With r²SCAN+D3(BJ)+SOC, we obtain for Pd4AuSn in C2/m, #12 a formation energy from the elements of -0.36 eV/atom.